O vacancy decorated with 2 F atoms near the amorphous Al<sub>2</sub>O<sub>3</sub>/amorphous SiO<sub>2</sub> interface, 1.7 Å into the amorphous SiO2 from interface 1
functional: r2SCAN
remark: one site in one model; includes a wider rearrangement of the stack; not checked against measurements
total energy gain from adding 2 free F atoms, charge state +1 throughout: 9.95 eV
total energy gain from adding 2 free F atoms, charge state 0 throughout: 11.33 eV
E<sub>b</sub> relative to 2 free F atoms (positive if bound), E<sub>F</sub> at the VBM of a-Al<sub>2</sub>O<sub>3</sub>: 7.85 eV
E<sub>B</sub> (positive = exothermic binding) from 2 atomic F, midgap E<sub>F</sub> in a-Al<sub>2</sub>O<sub>3</sub>: 11.33 eV
E<sub>b</sub> relative to 2 free F atoms (positive if bound), E<sub>F</sub> at the CBM of a-Al<sub>2</sub>O<sub>3</sub>: 11.33 eV

V_O–2F complex near the interface of m-HfO<sub>2</sub>(001) on a-SiO<sub>2</sub>, 0.7 Å into the monoclinic HfO2 from interface 1
functional: HSE06
remark: one site in one model; includes a wider rearrangement of the stack; not checked against measurements
total energy gain from adding 2 free F atoms, charge state +2 throughout: 6.01 eV
binding energy (positive if bound) relative to 2 free F atoms (Fermi level at the VBM of monoclinic HfO2): 6.01 eV

O vacancy decorated with 2 F atoms near the amorphous ZrO<sub>2</sub>/amorphous Al<sub>2</sub>O<sub>3</sub> interface, 0.1 Å into the amorphous Al2O3 from interface 1
functional: HSE06
remark: one site in one model; the defect moves or rebonds away from this site; a lower structure may be missing; a nearby site is lower; a lower state of another sort isn't counted; includes a wider rearrangement of the stack; its depth differs with its charge; not checked against measurements
total energy gain from adding 2 free F atoms, charge state +2 throughout: 4.05 eV
E<sub>b</sub> relative to 2 free F atoms (positive if bound), E<sub>F</sub> at the VBM of a-ZrO<sub>2</sub>: 4.05 eV